Computed values

Crystal  Space group  Method  Calculated least direct gap [eV]
CoMnAlO4  P4122  HSE06  3.28
K2NaUTe4  P2/m  HSE06  1.06